[r2SCAN molecular dynamics] adsorbate-free Cu(100), recoil ejection of Cu from the surface, single trajectory, 6.872 eV given to the Cu atom on top of the slab (8 Cu-Cu bonds to the surface), directed 25° off the outward normal along a random unobstructed azimuth, 1.01 nm² lateral cell, 0 K (remark: may be off, as the trajectory didn't conserve energy well): force on Cu at 117.27 fs (positive back toward the surface) = 1.08 eV/Å, force on Cu at 146.77 fs (positive back toward the surface) = 0.47 eV/Å, force on Cu at 177.78 fs (positive back toward the surface) = 0.25 eV/Å